- Cs5BiO in Immm: r2SCAN+rVV10 electron mass (along b) 0.21 m_e, electron mass (along c) 0.22 m_e, electron mass (along a) 0.23 m_e
- Li5Cu(PO4)(P2O7) in P-1: r2SCAN+U electrons per atom (filled shells, Cu 3d) 9.2, band centre from the valence band top (filled shells, Cu 3d) -3.46 eV, electrons per atom (filled shells, P 3p) 1.1, band centre from the valence band top (filled shells, P 3p) -5.25 eV, electrons per atom (filled shells, O 2p) 5.1, band centre from the valence band top (filled shells, O 2p) -2.99 eV
- YGaIrO$_{6}$ in P-31c: r2SCAN energy of formation -1.98 eV per atom
- Tl$_{5}$YCl$_{8}$ in C2: r2SCAN+rVV10 mean Bader charge (Tl) 0.74 e, mean Bader charge (Y) 2.18 e, mean Bader charge (Cl) -0.74 e
- V$_{2}$PdC in R-3m: r2SCAN interband ε2 (3 eV) 18, interband ε2 (5 eV) 11
- HgInAlTe$_{2}$Se$_{2}$ in P1: r2SCAN+SOC valence spin splitting 9 meV, valence spin splitting coefficient α 0.28 eV Å, conduction spin splitting 8 meV, conduction spin splitting coefficient α 0.42 eV Å
- AlTi2VO6 in P1: r2SCAN+U quadrupole coupling size (V) 0.533 MHz, highest NQR line (V) 0.113 MHz
- Ti$_{4}$InGe$_{7}$ in I-4m2: r2SCAN resistivity times mean free path along worst axis 87.2 ×10⁻¹⁶ Ω m²
- CsLiPtBr$_{6}$ in P312: r2SCAN+rVV10 electrons per atom (filled shells, Cs 5p) 6.0, band centre from the valence band top (filled shells, Cs 5p) -6.99 eV, electrons per atom (filled shells, Pt 5d) 8.2, band centre from the valence band top (filled shells, Pt 5d) -3.29 eV, electrons per atom (filled shells, Br 4p) 5.4, band centre from the valence band top (filled shells, Br 4p) -1.47 eV
- CaMnO$_{2}$Cl in C2/m: r2SCAN+U mean electron mass 1.20 electron masses
- MnRhPt$_{3}$ in Cmcm: r2SCAN mean Bader basin volume (Mn) 9.6 Å³, mean Bader basin volume (Rh) 14.5 Å³, mean Bader basin volume (Pt) 16.5 Å³
- Ca$_{2}$ZnSb$_{2}$ in P2$_{1}$/c: r2SCAN+SOC r2SCAN gap with the coupling 0.40 eV
- Cs$_{2}$MgZn$_{2}$Se$_{4}$ in C2/m: r2SCAN+rVV10 electron mass (along b) 0.22 m_e, electron mass (normal to the bc plane) 0.24 m_e, electron mass (along c) 0.27 m_e
- Ti$_{5}$Fe$_{6}$Al in Immm: r2SCAN colour CIELAB (L*) 81, colour CIELAB (a*) 0.00, colour CIELAB (b*) -2, colour CIELAB (C*) 2
- Hg5N4 in C2/m: r2SCAN+rVV10 electrons per atom (filled shells, Hg 5d) 10, band centre from the valence band top (filled shells, Hg 5d) -6.60 eV, electrons per atom (filled shells, N 2p) 3.1, band centre from the valence band top (filled shells, N 2p) -8.00 eV
- C$_{14}$H$_{15}$NO$_{7}$ in P2$_{1}$: r2SCAN+rVV10 nearest neighbours (H–O) 0.97 Å, nearest neighbours (C–H) 1.08 Å, nearest neighbours (C–N) 1.29 Å, nearest neighbours (C–O) 1.35 Å, nearest neighbours (C–C) 1.37 Å
- BaCa$_{2}$SnI$_{8}$ in P2/m: r2SCAN+rVV10 energy of formation -1.51 eV per atom
- Zr$_{2}$Ni$_{17}$ in R-3m: r2SCAN field gradient Vzz (Zr) 3.87 ×10²¹ V/m², field gradient's asymmetry (Zr) 0.00, quadrupole coupling size (Zr) 16.5 MHz, highest NQR line (Zr) 4.94 MHz
- RbCaPuBr6 in P-31c: r2SCAN+rVV10 sizes of spin moments (with spin-orbit coupling, Pu) 4.64 μB, net spin moment (with spin-orbit coupling) 4.86 μB per formula unit
- VRhPd in I4mm: r2SCAN (remark: metallic, and in good metals electrons carry most of the heat) bulk over shear modulus 2.41, longitudinal sound speed 5.50 km/s, transverse sound speed 2.85 km/s, mean sound speed 3.19 km/s, Debye temperature 393 K, minimum lattice thermal conductivity 1.1 W/(m K)
- C3H7CdNO6 in Pna21, #33: r2SCAN+rVV10 elastic constant (C44) 9.7 GPa, elastic constant (C55) 9.4 GPa, elastic constant (C66) 12.3 GPa
- Rh$_{4}$ZnAl$_{5}$ in P4/mmm: r2SCAN states at the Fermi level 0.30 per eV per atom
- RaReH$_{9}$ in P6$_{3}$/mmc: r2SCAN field gradient Vzz (Ra) -6.96 ×10²¹ V/m², field gradient's asymmetry (Ra) 0.00, field gradient Vzz (Re) 3.63 ×10²¹ V/m², field gradient's asymmetry (Re) 0.00, quadrupole coupling size (Re) 170 MHz, highest NQR line (Re) 51.1 MHz
- SrRhZn$_{2}$Ga in P4/mmm: r2SCAN energy of formation -0.43 eV per atom